Computed values

With vdW-DF3-opt1, we obtain for Hf2ZrTi2S10 (P-3m1) a calculated widest gap in the density of states around E_F of 0.342 eV and a calculated highest occupied to lowest unoccupied eigenvalue gap of 0.342 eV.
With HSE06 hybrid DFT, we obtain for a neutral Br vacancy (site 2 of 2) in K2SrSnBr6 (R3) (30-atom cell) a calculated widest gap in the density of states around E_F of 2.226 eV, a calculated highest occupied to lowest unoccupied eigenvalue gap of 1.577 eV, a total magnetization of the cell of 1 μ_B and a largest single-site spin moment (m_max) of 0.367 μ_B.
With HSE06 hybrid DFT, we obtain for a neutral lead vacancy in Rb2PbTe2 (Ibam, No. 72) (calculated in a cell of 30 atoms) a calculated widest gap in the density of states around E_F of 1.430 eV, a calculated highest occupied to lowest unoccupied eigenvalue gap of 0.403 eV, a total magnetization of the cell of 2 μ_B and a largest single-site spin moment (m_max) of 0.162 μ_B.
With PBE0, we obtain for a neutral Sn-on-Mg antisite (site 1 of 2) in Mg2SnZnO4 (Pm) (32-atom cell) a calculated widest gap in the density of states around E_F of 2.323 eV and a calculated highest occupied to lowest unoccupied eigenvalue gap of 2.323 eV.